DFT results

compound & space group & case & functional & remark & result \\
\hline
bare ZnS(110) of the F4̄3m zinc-blende polymorph & - & etch step CH2F2(g) → CH2F (on 1 S) + F (on 1 Zn) (CH2F2 breaking its C-F bond), 1.22 nm² supercell & rev-vdW-DF2//r2SCAN+rVV10 & not checked against measurements & pre-reaction adsorption energy, negative for a bound state -0.30 eV; E(product) − E(separated reactants) 0.08 eV \\
A-La₂O₃ & - & nitrogen–hafnium defect pair (N_O–Hf_La), charge +1, spin 1/2, on the O site with 6 La at a mean 2.73 Å, about C1 symmetry, nucleus: La with 6 O at 2.35 to 2.75 Å and 1 N at 2.82 Å, 2.82 Å from the atom with the most spin & DFT-HSE06 & this charge is never the stable one & net spin within the atom's Voronoi cell 0.013 electrons; integrated s spin density inside the atomic PAW sphere 0.001 electrons; p-projected spin magnetization within the atom's PAW sphere 0.005 electrons; integrated d spin density inside the atomic PAW sphere 0.001 electrons; f component of the site's PAW-sphere spin magnetisation 0.003 electrons \\
TaN & P-62m & ε phase, shear on (11-20) toward [0001] with the other five stress components relaxed & DFT-r2SCAN & - & small-strain shear modulus 204 GPa \\
amorphous In-Ga-Zn oxide (In:Ga:Zn = 3:1:1) & - & Ga atom (neighbours O at 1.80, 1.84, 1.87 and 1.92 Å; nearest metal Zn at 2.91 Å; 5.99 Å from the defect) at an O vacancy holding one H (charge 0; as H on metal; the missing O was bonded to 2 In and 2 Zn; nearest metals Zn at 1.8 Å, In at 2.1 Å, Zn at 2.5 Å, In at 2.5 Å and Zn at 3.7 Å) & LAK on r2SCAN geometries & a learned potential made the glass; it may ionize in a larger cell; this form is never the stable one in HSE06 & local s spin magnetization inside the PAW sphere 0.007 electrons; p-projected spin density integrated over the atomic PAW sphere 0.005 electrons; on-site d spin population (PAW sphere) 0.001 electrons \\
Sn-doped (10-13)[1-210] symmetric tilt GB in hcp Ru & - & solute coverage of one atom per 0.67 nm² & RPBE & only its sign in r2SCAN was checked against measurements & Rice-Wang change in work of separation per solute atom, solute left in its as-cleaved position (negative if embrittling) -1.88 eV \\
amorphous Al₂O₃ sandwiched between TiN(001) electrodes with 5.2 additional O atoms/nm² & - & O atom (bonded to 4 Al at 1.84 to 2.18 Å; 2.9 Å from the defect's centre; 5.0 Å into the amorphous Al2O3 from the electrode's outer plane) at an O vacancy (2.1 Å into the amorphous Al2O3 from the electrode's outer plane) in a stack & r2SCAN ΔSCF & atoms' shifts narrowly missed their lab check; one small model of the interface; the stack has a lower, rebuilt form; the oxide's binding energies are probably too high & O 1s BE (vs. EF, calibrated to one measured line) 532.57 eV \\
In on P's site near the interface of Al2O3 on In-terminated InP(001) & - & 4.7 Å into the InP from interface 2, the lower cation-terminated (001) face of InP against Al2O3, at a site bonded to 4 In & DFT-HSE06 & one site in one model & net spin magnetic moment in charge state +1 1 μ_B; d(In–In), shortest bond of the In atom, q = +1 2.748 Å; IAO charge of the In atom, charge state +1 -0.03 e; largest Hirshfeld-projected spin on any one atom, an In atom, charge state +1 0.28 μ_B \\
aqueous [CuF(H2O)5]²⁺ & - & octahedral, triplet & B3LYP-D4/C-PCM with no outer waters & - & length of the O–H bond to the most positive H atom 0.976 Å; ZPE correction 338.4 kJ/mol; copper coordination number (CN) 6 \\